{"compound": "InGaZnO₄ in the amorphous phase", "system": "O atom (of a hydroxyl; neighbours Zn at 1.93 Å (which has 4 O), In at 2.08 Å (6 O); H at 0.986 Å; 0.99 Å from the defect) at interstitial H (charge +1; as a hydroxyl; nearest metals Zn at 2.5 Å, In at 2.6 Å, Ga at 3.0 Å, In at 3.0 Å and In at 3.2 Å), 1 eV broadening, energy scale calibrated to ZnO's measured peak", "method": "LAK with a full core hole on r²SCAN geometries", "remark": "such values missed their lab check; a learned potential made the glass; includes a lasting rearrangement of the glass", "oxygen K-edge XAS onset (0.25 Mb cross-section threshold) [eV]": 533.29, "intensity-weighted mean energy of the O K-edge absorption (528–548 eV) [eV]": 539.44, "O K-edge NEXAFS peak energy (sole peak) [eV]": 538.9}